Relaxed structures from a DFT study of these cases:
- C on O's site with added H near the interface of amorphous HfO2 on amorphous InGaZnO4
- C on O's site near the interface of amorphous HfO2 on amorphous InGaZnO4

They can include metastable forms and reference structures, such as a clean host or a free molecule. Learned potentials proposed many of the starting structures, and made any amorphous part.

A periodic cell (CGa20HHf40In20O159Zn20, charge +5), relaxed in r2SCAN:
261
Lattice="11 0 0 0 11 0 0 0 26.3517" pbc="T T T"
O 7.909 1.121 0.097
O 6.067 8.508 0.107
In 1.72 9.411 0.265
O 5.224 0.158 0.522
O 4.42 5.755 0.479
Ga 0.861 4.429 0.734
O 3.445 8.362 0.689
In 9.592 2.211 0.891
O 10.404 5.703 0.939
Zn 5.231 2.081 0.958
O 0.226 8.051 1.177
O 7.226 5.55 1.582
Zn 7.001 7.596 1.551
O 7.674 9.838 1.561
In 1.913 1.132 1.923
In 4.862 9.638 1.856
In 9.726 9.59 1.897
O 0.763 10.377 1.942
O 0.73 2.897 1.986
O 1.839 5.45 2.029
Zn 7.254 0.649 2.083
O 3.678 2.261 2.198
In 3.608 6.714 2.15
Ga 8.995 5.606 2.261
O 6.516 2.479 2.446
O 8.773 7.527 2.365
Zn 6.067 4.324 2.475
Ga 0.66 6.866 2.549
O 9.25 3.779 2.622
O 9.191 1.016 2.748
Zn 2.969 3.908 2.83
O 5.363 7.798 2.768
O 3.263 10.569 2.878
O 2.029 7.901 3.22
O 4.593 4.993 3.449
O 5.911 10.888 3.491
Ga 1.72 9.715 3.613
Zn 4.344 1.093 3.684
Zn 8.135 2.573 3.691
O 10.487 6.038 3.749
In 0.109 3.909 3.796
O 10.281 9.321 4.005
O 1.256 0.658 4.166
O 7.739 5.892 4.427
O 2.024 3.955 4.539
In 9.058 7.662 4.532
In 10.196 0.434 4.593
In 5.777 6.903 4.583
Ga 6.808 10.241 4.927
O 3.713 6.713 5.1
O 10.244 2.623 5.181
O 7.155 8.477 5.172
O 7.14 2.956 5.3
O 3.842 1.898 5.418
O 8.282 0.26 5.468
In 3.678 4.633 5.548
O 2.14 9.504 5.503
Ga 7.395 4.697 5.772
Zn 5.586 2.087 6.044
In 2.092 0.763 6.087
Ga 2.967 7.97 6.124
O 5.723 5.369 6.243
O 5.974 0.039 6.431
O 10.944 10.788 6.548
Zn 0.47 8.915 6.701
O 9.701 7.748 6.752
Ga 10.629 3.075 6.903
O 4.625 8.45 6.91
Ga 7.853 0.951 7.111
O 0.244 4.777 7.21
O 8.584 4.79 7.19
O 1.667 7.41 7.315
Ga 4.767 10.146 7.449
Ga 9.948 6.037 7.452
Zn 5.513 6.83 7.538
O 3.323 4.458 7.59
O 1.05 2.001 7.663
O 9.241 2.096 7.773
O 3.167 10.951 7.791
O 6.562 2.148 7.852
Zn 1.823 5.614 8.069
In 10.608 0.509 8.447
O 7.251 6.941 8.407
In 8.367 8.569 8.352
O 8.169 10.645 8.525
In 7.763 3.623 8.767
O 0.761 9.633 8.839
H 6.495 10.562 9.031
Zn 5.349 1.644 9.242
Ga 4.235 4.566 9.225
O 4.566 6.495 9.203
O 10.424 6.555 9.227
O 5.518 10.606 9.181
Zn 2.047 2.347 9.264
Ga 2.481 10.141 9.34
O 3.912 2.729 9.685
O 6.111 4.468 9.703
Ga 0.144 8.229 9.874
O 3.682 8.909 9.996
O 2.488 5.406 10.058
O 9.247 3.805 10.15
O 9.431 8.841 10.208
O 10.182 0.93 10.407
In 6.405 6.538 10.356
O 2.31 0.549 10.462
Ga 3.266 7.095 10.512
Ga 9.745 5.509 10.608
O 6.774 8.677 10.694
O 6.604 1.316 10.835
In 8.47 10.833 10.782
Ga 5.173 9.483 10.913
O 1.446 2.973 10.991
O 1.525 7.83 10.963
O 8.251 6.237 11.385
In 10.445 2.801 11.589
In 3.557 2.023 11.807
Ga 1.847 4.702 11.772
Zn 0.956 0.23 11.858
C 5.88 1.494 11.907
O 10.911 4.953 11.877
O 4.7 6.807 11.876
O 3.546 4.051 12.238
In 8.79 8.174 12.285
O 0.112 9.648 12.473
O 4.836 9.825 12.664
O 8.297 10.144 12.667
Ga 1.062 8.056 12.812
O 6.482 1.401 12.997
O 10.64 1.383 13.035
Ga 4.581 5.301 13.009
O 1.919 6.217 13.04
O 2.413 0.979 13.23
Zn 7.798 5.352 13.188
O 10.404 7.256 13.299
O 6.161 4.465 13.437
Zn 5.787 8.347 13.519
O 7.428 7.376 13.68
O 1.058 3.698 13.798
Zn 9.845 10.701 13.766
Zn 3.324 10.286 13.864
O 9.276 4.543 14.069
Hf 0.137 5.489 14.1
O 2.247 8.595 14.149
Hf 1.029 1.909 14.579
O 4.246 5.551 14.843
Hf 6.668 1.195 15.01
O 8.379 0.197 15.236
O 4.9 8.257 15.24
Hf 3.108 7.194 15.291
O 4.91 2.31 15.405
Zn 8.335 7.058 15.385
O 0.201 10.979 15.393
Hf 5.725 4.229 15.55
O 10.294 2.445 15.695
O 7.439 2.906 15.664
O 1.513 5.945 15.671
O 2.936 10.737 15.688
O 9.968 6.054 15.945
O 7.201 5.559 16.046
O 5.59 10.842 15.971
O 2.228 2.315 16.196
Hf 9.066 4.113 16.163
O 7.788 8.424 16.628
Hf 9.655 0.779 16.652
Hf 3.998 1.095 16.819
Hf 5.92 8.997 16.835
Hf 1.393 9.894 16.776
O 2.567 8.1 17.064
O 10.861 8.307 17.08
O 10.917 4.261 17.438
Hf 0.516 6.408 17.378
O 5.344 4.342 17.504
Hf 1.762 3.394 17.82
O 5.236 7.375 17.868
O 10.836 10.701 17.944
O 8.348 4.517 18.023
O 5.667 1.425 18.102
O 2.615 10.792 18.134
O 9.348 2.018 18.236
Hf 6.751 5.93 18.224
Hf 9.197 8.765 18.195
O 8.347 10.593 18.218
O 3.401 2.388 18.497
O 2.082 5.328 18.503
O 5.269 9.835 18.636
O 0.901 2.194 19.077
O 8.121 7.244 19.056
Hf 3.66 8.498 19.084
Hf 5.218 3.219 19.24
O 10.577 6.149 19.234
Hf 9.883 3.811 19.268
O 1.69 7.916 19.641
Hf 9.78 0.544 19.662
Hf 6.253 0.33 19.814
O 5.927 5.204 19.847
Hf 2.546 0.904 19.91
O 10.012 8.941 20.012
O 6.862 2.465 20.184
Hf 1.401 5.919 20.385
O 4.565 1.297 20.508
O 8.678 4.826 20.527
O 4.314 7.546 20.637
O 3.046 9.952 20.562
O 0.591 0.182 20.673
O 8.141 0.085 20.759
O 9.675 2.288 20.771
O 0.429 4.207 20.767
O 4.154 3.856 20.865
Hf 9.267 6.739 20.895
Hf 0.796 9.161 21.109
O 5.988 10.011 21.52
O 2.281 2.104 21.556
Hf 7.569 3.59 21.712
Hf 4.708 5.714 21.67
O 0.184 7.094 21.715
O 7.9 7.888 21.804
Hf 0.379 2.424 21.916
O 2.563 5.989 22.004
Hf 4.204 9.292 22.325
Hf 4.157 2.408 22.427
O 6.566 5.241 22.356
Hf 7.929 9.825 22.379
O 2.122 8.73 22.615
O 10.106 9.609 22.583
O 9.026 5.773 22.846
O 3.997 0.275 22.899
O 6.211 2.472 22.894
O 5.102 7.47 23.102
O 8.778 2.988 23.221
O 4.188 4.359 23.276
O 0.576 0.946 23.476
Hf 1.576 7 23.491
O 0.474 3.541 23.555
Hf 7.299 6.801 23.556
O 8.539 0.207 23.999
O 7.318 8.833 24.111
Hf 9.726 4.513 24.336
O 3.311 2.194 24.39
Hf 10.42 10.502 24.383
O 3.989 9.326 24.529
O 6.139 0.381 24.61
Hf 7.373 2.044 24.566
O 0.136 6.098 24.636
O 2.982 6.404 24.746
Hf 4.147 0.297 24.923
O 5.928 5.958 24.894
O 0.639 8.706 24.909
Hf 1.227 2.146 25.031
Hf 4.021 4.408 25.246
O 8.536 6.399 25.261
Hf 4.614 7.496 25.319
O 8.291 3.645 25.585
O 5.617 3.164 25.761
Hf 7.308 10.094 25.801
O 10.761 3.425 25.925
Hf 10.189 7.352 25.888
O 9.329 9.326 25.922
O 10.837 0.864 25.963
O 2.277 3.766 26.073
Zn 6.966 4.926 26.131
O 2.407 0.447 26.164

A periodic cell (CGa20HHf40In20O159Zn20, charge +5), relaxed in r2SCAN:
261
Lattice="11 0 0 0 11 0 0 0 26.3517" pbc="T T T"
O 7.928 1.113 0.095
O 6.068 8.487 0.101
In 1.715 9.402 0.263
O 5.23 0.146 0.538
O 4.373 5.775 0.458
Ga 0.815 4.412 0.74
O 3.438 8.36 0.689
In 9.604 2.165 0.945
O 10.349 5.666 0.871
Zn 5.226 2.078 0.995
O 0.222 8.015 1.159
O 7.206 5.527 1.589
Zn 6.995 7.576 1.56
O 7.662 9.829 1.557
In 4.859 9.625 1.873
In 9.714 9.564 1.908
O 0.751 10.352 1.916
In 1.901 1.105 1.952
O 0.706 2.867 1.98
O 1.816 5.426 2.014
Zn 7.244 0.626 2.114
O 3.666 2.234 2.216
In 3.597 6.698 2.165
Ga 8.986 5.577 2.251
O 8.776 7.511 2.348
O 6.549 2.46 2.429
Ga 0.657 6.848 2.541
O 9.24 3.741 2.615
Zn 6.118 4.298 2.587
O 9.193 0.966 2.762
Zn 2.959 3.888 2.824
O 5.355 7.777 2.755
O 3.245 10.533 2.874
O 2.026 7.873 3.195
O 4.574 4.98 3.442
O 5.9 10.869 3.518
Ga 1.691 9.675 3.616
Zn 4.315 1.046 3.709
Zn 8.16 2.526 3.735
O 10.473 5.989 3.692
In 0.104 3.883 3.806
O 10.322 9.291 3.98
O 1.251 0.629 4.149
O 7.717 5.862 4.388
O 2.023 3.965 4.533
In 9.081 7.623 4.541
In 10.199 0.393 4.615
In 5.787 6.938 4.599
Ga 6.815 10.236 4.958
O 3.724 6.752 5.107
O 7.177 8.472 5.112
O 10.216 2.604 5.178
O 7.049 2.969 5.241
O 3.828 1.823 5.429
O 8.277 0.287 5.473
In 3.689 4.666 5.52
O 2.135 9.451 5.492
Ga 7.374 4.681 5.748
In 2.091 0.677 6.087
Zn 5.561 2.051 6.07
O 5.726 5.387 6.238
Ga 3.031 7.996 6.201
O 6.028 -0.001 6.505
O 10.981 10.731 6.518
O 9.804 7.635 6.585
Zn 0.433 8.818 6.645
Ga 10.61 3.038 6.912
O 4.711 8.45 6.953
Ga 7.815 0.878 7.165
O 0.195 4.743 7.246
O 8.558 4.743 7.166
Ga 9.884 6.033 7.44
O 1.75 7.415 7.399
O 3.332 4.396 7.544
O 1.026 1.941 7.64
Zn 5.578 6.81 7.565
Ga 4.857 10.125 7.614
O 6.551 2.143 7.846
O 9.226 2.069 7.79
O 3.175 10.878 7.76
Zn 1.816 5.561 7.98
In 10.566 0.424 8.416
O 7.325 6.829 8.459
O 8.366 10.66 8.572
In 7.766 3.59 8.752
In 7.985 8.647 8.818
O 0.744 9.605 8.844
Zn 5.359 1.525 9.228
Zn 2.073 2.256 9.192
Ga 4.248 4.499 9.175
O 4.595 6.418 9.188
O 10.388 6.53 9.224
Ga 2.479 10.092 9.297
O 5.492 10.611 9.293
O 3.921 2.668 9.639
O 6.11 4.377 9.758
Ga 0.137 8.173 9.821
O 2.486 5.368 9.966
O 3.65 8.839 9.957
O 9.191 3.787 10.208
O 9.477 8.854 10.323
O 10.261 0.918 10.423
In 6.354 6.399 10.449
Ga 3.252 7.065 10.443
O 2.329 0.483 10.456
Ga 9.739 5.489 10.615
O 6.723 8.556 10.639
O 6.671 1.404 10.849
Ga 5.162 9.529 10.796
In 8.47 10.973 10.801
O 1.441 2.89 10.93
O 1.495 7.779 10.974
O 8.277 6.253 11.419
In 10.445 2.782 11.581
Ga 1.866 4.602 11.586
In 3.547 1.942 11.737
Zn 0.922 0.216 11.806
O 10.963 4.913 11.848
O 4.627 6.8 11.849
C 5.905 1.521 11.886
O 3.591 3.974 12.181
In 8.94 8.211 12.308
O 0.152 9.658 12.585
O 4.886 9.854 12.585
O 8.277 10.162 12.637
H 6.032 3.86 12.666
Ga 1.16 8.094 12.813
O 2.102 6.036 12.911
O 6.485 1.483 13.005
O 10.643 1.392 13.054
Ga 4.028 5.499 13.061
O 2.423 0.948 13.212
Zn 7.843 5.452 13.227
O 6.074 4.6 13.284
O 10.556 7.213 13.256
Zn 5.889 8.453 13.462
O 7.519 7.447 13.674
Zn 3.374 10.278 13.836
Zn 9.824 10.729 13.77
O 1.093 3.649 13.869
O 9.319 4.543 14.01
Hf 0.244 5.452 14.051
O 2.444 8.481 14.11
Hf 1.065 1.84 14.591
O 4.284 5.615 14.899
Hf 6.675 1.182 15.002
O 8.373 0.169 15.223
O 5.046 8.377 15.219
O 4.911 2.322 15.382
Zn 8.378 7.056 15.371
O 0.204 10.941 15.381
Hf 3.308 7.333 15.515
O 7.426 2.92 15.575
Hf 5.701 4.228 15.561
O 1.592 6.113 15.597
O 10.282 2.413 15.714
O 2.932 10.79 15.66
O 7.21 5.534 15.906
O 10.009 6.037 15.876
O 5.606 10.882 16.046
Hf 9.082 4.089 16.082
O 2.212 2.319 16.241
Hf 9.683 0.709 16.665
O 7.82 8.254 16.738
Hf 1.428 9.975 16.815
Hf 4.008 1.131 16.85
Hf 6.026 9.047 16.901
O 10.913 8.365 17.051
O 2.634 8.238 17.179
Hf 0.497 6.414 17.294
O 5.362 4.343 17.473
O 10.89 4.29 17.452
O 5.204 7.388 17.74
Hf 1.753 3.437 17.839
O 8.327 4.519 17.927
O 0.068 10.911 17.96
O 8.551 10.45 18.07
O 5.654 1.447 18.164
O 9.284 1.938 18.242
Hf 6.751 5.965 18.185
O 2.776 10.838 18.163
Hf 9.273 8.58 18.27
O 3.404 2.466 18.521
O 2.021 5.411 18.467
O 5.397 9.819 18.72
O 0.891 2.288 19.121
O 10.511 6.484 19.142
Hf 3.654 8.632 19.142
Hf 9.808 3.687 19.217
O 8.039 7.23 19.188
Hf 5.229 3.27 19.276
Hf 9.815 0.446 19.667
O 1.709 8.023 19.718
O 5.848 5.296 19.77
Hf 6.206 0.378 19.907
Hf 2.539 0.979 19.941
O 10.069 9.237 19.965
O 6.85 2.525 20.25
Hf 1.323 6.03 20.346
O 8.599 4.763 20.412
O 4.541 1.361 20.564
O 3.075 10.04 20.612
O 8.104 0.047 20.694
O 0.647 0.261 20.72
O 0.275 4.334 20.692
O 4.325 7.621 20.651
O 9.677 2.232 20.765
O 4.17 3.899 20.881
Hf 9.217 6.604 20.931
Hf 0.79 9.242 21.172
O 2.27 2.214 21.567
O 5.984 10.05 21.598
Hf 4.661 5.771 21.653
O 0.109 7.147 21.702
Hf 7.591 3.636 21.797
Hf 0.353 2.469 21.921
O 2.507 6.021 21.943
O 7.982 7.871 21.851
O 6.516 5.288 22.305
Hf 4.196 9.328 22.382
Hf 7.938 9.823 22.386
Hf 4.147 2.463 22.462
O 2.123 8.747 22.64
O 10.124 9.65 22.573
O 8.933 5.588 22.787
O 3.972 0.318 22.934
O 6.209 2.53 22.938
O 5.084 7.484 23.12
O 8.817 2.921 23.248
O 4.146 4.41 23.278
O 0.544 0.982 23.463
Hf 1.546 7.007 23.484
O 0.471 3.578 23.556
Hf 7.249 6.801 23.573
O 8.526 0.189 23.989
O 7.287 8.839 24.097
O 3.304 2.236 24.413
Hf 9.702 4.497 24.377
Hf 10.409 10.513 24.404
O 6.132 0.395 24.625
Hf 7.389 2.03 24.586
O 0.087 6.111 24.587
O 3.99 9.353 24.555
O 2.945 6.424 24.726
O 5.901 5.951 24.899
O 0.623 8.708 24.901
Hf 4.143 0.327 24.955
Hf 1.213 2.144 25.034
O 8.527 6.415 25.19
Hf 3.976 4.411 25.252
Hf 4.587 7.496 25.344
O 8.226 3.674 25.563
O 5.564 3.175 25.798
Hf 7.287 10.087 25.809
O 10.718 3.375 25.926
Hf 10.167 7.355 25.875
O 9.309 9.319 25.91
O 10.839 0.837 25.961
O 2.223 3.786 26.06
O 2.397 0.461 26.165
Zn 6.858 4.873 26.173

A periodic cell (CGa20HHf40In20O159Zn20, charge +5), relaxed in r2SCAN:
261
Lattice="11 0 0 0 11 0 0 0 26.3517" pbc="T T T"
O 7.923 1.108 0.086
O 6.066 8.492 0.1
In 1.731 9.411 0.237
O 5.242 0.158 0.522
O 4.424 5.759 0.463
Ga 0.878 4.393 0.726
O 3.456 8.365 0.69
In 9.62 2.162 0.891
O 10.424 5.663 0.876
Zn 5.236 2.074 0.971
O 0.241 8.029 1.156
Zn 6.993 7.542 1.515
O 7.214 5.491 1.568
O 7.675 9.816 1.555
In 4.887 9.627 1.842
In 1.94 1.119 1.923
In 9.74 9.597 1.853
O 0.795 10.354 1.932
O 0.738 2.872 1.986
O 1.865 5.428 2.008
Zn 7.271 0.634 2.067
Ga 9.015 5.535 2.141
In 3.634 6.713 2.128
O 3.69 2.272 2.22
O 8.778 7.456 2.284
O 6.518 2.439 2.49
Zn 6.08 4.283 2.518
Ga 0.701 6.846 2.515
O 9.245 3.74 2.621
O 9.221 0.978 2.721
O 5.402 7.8 2.803
Zn 3.002 3.923 2.86
O 3.294 10.566 2.865
O 2.063 7.875 3.206
O 4.62 5.034 3.47
O 5.904 10.861 3.481
Ga 1.774 9.693 3.601
Zn 4.353 1.094 3.702
Zn 8.151 2.526 3.736
O 10.514 5.987 3.677
In 0.114 3.87 3.795
O 10.245 9.287 3.942
O 1.285 0.62 4.167
In 9.136 7.554 4.405
O 2.031 3.971 4.545
O 7.697 5.914 4.497
In 10.224 0.383 4.572
In 5.739 6.823 4.59
Ga 6.786 10.292 4.928
O 10.265 2.581 5.179
O 3.722 6.72 5.201
O 7.135 2.953 5.338
O 7.258 8.533 5.316
O 8.262 0.339 5.38
O 3.842 1.874 5.439
O 2.18 9.479 5.492
In 3.616 4.639 5.643
Ga 7.376 4.688 5.833
In 2.123 0.665 6.108
Zn 5.558 2.099 6.117
Ga 3.039 8.02 6.226
O 5.681 5.315 6.291
O 6.005 0.017 6.492
O 10.945 10.679 6.503
O 9.781 7.601 6.565
Zn 0.502 8.835 6.729
Ga 10.688 2.998 6.913
O 4.7 8.492 6.982
Ga 7.841 0.977 7.071
O 0.249 4.717 7.212
O 8.511 4.862 7.278
In 8.049 8.599 7.325
O 1.718 7.404 7.364
Ga 9.968 5.992 7.498
Zn 5.399 6.758 7.594
O 1.045 1.872 7.671
O 3.29 4.452 7.686
Ga 4.884 10.153 7.689
O 9.233 2.107 7.757
O 3.19 10.89 7.822
O 6.555 2.138 7.892
Zn 1.769 5.611 8.188
O 8.357 10.461 8.172
In 10.505 0.374 8.4
O 7.156 7.162 8.365
In 7.746 3.609 8.804
O 0.716 9.595 8.895
O 10.526 6.498 9.225
Zn 5.383 1.585 9.325
Zn 2.105 2.251 9.256
Ga 4.223 4.569 9.322
O 4.54 6.496 9.31
Ga 2.439 10.121 9.359
O 5.567 10.65 9.369
O 6.126 4.533 9.708
O 3.939 2.715 9.775
Ga 0.09 8.213 9.98
O 3.622 8.864 9.995
O 2.461 5.393 10.147
O 9.224 3.851 10.191
O 9.724 0.71 10.266
In 6.457 6.631 10.315
O 9.389 8.661 10.398
In 8.097 10.365 10.352
O 2.353 0.545 10.497
Ga 3.198 7.093 10.628
O 1.12 2.977 10.749
Ga 9.801 5.528 10.659
O 6.685 1.466 10.931
O 6.694 8.72 10.91
Ga 5.069 9.588 10.876
O 1.484 7.861 11.115
In 10.195 2.449 11.308
O 8.238 6.185 11.399
Ga 1.68 4.466 11.722
In 3.763 2.003 11.903
O 0.037 5.328 11.941
Zn 1.134 0.242 11.972
C 5.988 1.521 11.999
O 4.672 6.808 11.966
O 3.438 4.033 12.219
In 8.814 8.106 12.346
O 0.127 9.752 12.509
O 8.358 10.218 12.52
O 4.747 9.815 12.657
O 10.719 1.451 12.964
Ga 4.521 5.248 13.011
Ga 1.034 8.209 13.002
H 7.533 10.416 12.977
O 6.559 1.244 13.093
Zn 7.759 5.312 13.17
O 2.487 1.066 13.252
O 6.122 4.415 13.4
O 2.012 6.562 13.421
Zn 5.606 8.157 13.403
O 10.376 7.416 13.544
O 1.13 3.827 13.658
O 7.381 7.403 13.681
Zn 9.934 10.793 13.726
Zn 3.367 10.284 13.928
O 9.284 4.673 14.105
Hf 0.153 5.582 14.148
Hf 1.059 2.054 14.538
O 1.992 8.842 14.53
O 4.238 5.521 14.84
O 8.483 0.23 15.118
Hf 6.735 1.228 15.118
Hf 2.99 7.129 15.233
O 4.771 8.253 15.172
O 0.303 0.108 15.296
Zn 8.368 7.073 15.348
O 4.963 2.332 15.38
Hf 5.746 4.256 15.549
O 10.36 2.557 15.655
O 7.488 2.961 15.689
O 3.042 10.845 15.692
O 1.523 5.782 15.814
O 7.209 5.589 16.043
O 9.995 6.12 16.023
O 5.654 10.85 16.013
O 2.269 2.42 16.146
Hf 9.096 4.186 16.203
Hf 9.774 0.81 16.594
O 7.697 8.356 16.645
Hf 1.47 9.914 16.64
Hf 4.031 1.17 16.824
Hf 5.838 8.955 16.773
O 2.475 8.032 17.091
O 10.835 8.388 17.06
Hf 0.578 6.524 17.446
O 10.908 4.306 17.51
O 5.348 4.352 17.497
Hf 1.773 3.485 17.785
O 0.078 10.897 17.843
O 5.169 7.366 17.859
O 8.328 4.527 18.047
O 8.546 10.579 18.004
O 5.7 1.453 18.101
O 2.743 10.744 18.11
O 9.371 2.014 18.182
Hf 6.733 5.96 18.212
Hf 9.165 8.696 18.158
O 3.407 2.427 18.469
O 2.099 5.358 18.583
O 5.33 9.806 18.635
O 0.939 2.285 19.074
O 8.09 7.237 19.119
Hf 3.63 8.523 19.065
Hf 5.22 3.247 19.242
O 10.558 6.25 19.247
Hf 9.873 3.741 19.263
Hf 9.83 0.461 19.579
O 1.675 7.913 19.65
Hf 6.202 0.326 19.815
Hf 2.528 0.926 19.846
O 5.907 5.234 19.836
O 10.069 9.177 19.881
O 6.84 2.479 20.213
Hf 1.359 5.919 20.419
O 4.538 1.309 20.493
O 8.673 4.771 20.534
O 8.114 0.008 20.619
O 4.298 7.596 20.648
O 3.021 9.968 20.559
O 0.631 0.229 20.66
O 9.694 2.194 20.728
O 0.354 4.226 20.802
O 4.155 3.874 20.865
Hf 9.24 6.657 20.914
Hf 0.808 9.195 21.081
O 2.284 2.119 21.532
O 5.978 10.031 21.544
Hf 7.527 3.605 21.732
Hf 4.687 5.743 21.653
O 0.141 7.137 21.717
O 7.931 7.888 21.806
Hf 0.372 2.381 21.88
O 2.546 6.012 22.012
O 6.541 5.272 22.342
Hf 4.184 9.299 22.312
Hf 7.928 9.833 22.331
Hf 4.135 2.416 22.412
O 10.106 9.636 22.532
O 2.109 8.753 22.612
O 3.991 0.284 22.895
O 6.191 2.482 22.923
O 8.991 5.734 22.857
O 5.088 7.484 23.108
O 8.779 2.962 23.191
O 4.168 4.373 23.267
O 0.593 0.918 23.458
O 0.461 3.498 23.547
Hf 1.557 7.029 23.491
Hf 7.289 6.812 23.566
O 8.541 0.211 23.964
O 7.323 8.846 24.089
Hf 9.739 4.474 24.317
Hf 10.419 10.491 24.348
O 3.314 2.199 24.382
Hf 7.392 2.022 24.546
O 3.97 9.335 24.535
O 6.147 0.371 24.607
O 0.112 6.091 24.596
O 2.956 6.417 24.753
Hf 4.156 0.304 24.911
O 5.915 5.954 24.881
O 0.635 8.697 24.889
Hf 1.23 2.124 25.011
Hf 4.013 4.403 25.231
O 8.512 6.431 25.271
Hf 4.599 7.494 25.301
O 8.285 3.643 25.551
O 5.604 3.169 25.784
Hf 7.308 10.079 25.789
O 10.85 0.826 25.943
O 10.762 3.385 25.923
Hf 10.185 7.34 25.868
O 9.334 9.325 25.91
O 2.276 3.749 26.056
Zn 6.921 4.88 26.112
O 2.423 0.45 26.165
